Simulation summary

Compound  Case  Functional  Remark  Result
α-cristobalite SiO2(101) with 4.9 single silanols per nm²  reaction O-H* + Hf(NEt2)4 → O-Hf(NEt2)3* + HNEt2 (first ligand exchange), 1.63 nm² cell  r2SCAN+rVV10  not checked against measurements  precursor-state adsorption energy before reaction (negative = bound) -1.24 eV; energy change from the separated reactants to the separated products, at the energetically preferred site found -2.16 eV; energy of reaction from isolated reactants to adsorbed products, before any product desorbs -2.32 eV
H-covered Si(111) with one adatom bound to each topmost Si  etch step (*Si)SiH(OH)2 + HF(g) → *SiH + SiHF(OH)2(g) (HF breaking the last Si-Si back bond), 1.15 nm² surface cell  HSE06-D3(BJ)//r2SCAN+rVV10  not checked against measurements  adsorption energy of the pre-reaction complex (negative if exothermic) -0.44 eV; energy of reaction for infinitely separated reactants and products -1.12 eV; ΔE_rxn from isolated reactants to adsorbed products (before desorption) -1.40 eV; E_des of the gaseous product 0.28 eV